Simulation summary

- CaSn3Se4 in Pm-3m: r²SCAN (remark: doubtful) energy of mixing ΔE_mix (reference states: SnSe and CaSe, both in space group Fm-3m) 10.01 meV/atom
- InAlN₂ in I-42d, -0.5% uniaxial strain along [001]: PBEsol calculated minimum vertical band gap 1.330 eV; vs lab value: Al0.5In0.5N (alloy, wurtzite, P63mc): optical gap = 2.56 eV (film, sputtered on sapphire, degenerate n-type 10^20-10^21 cm-3, Burstein-Moss shifted)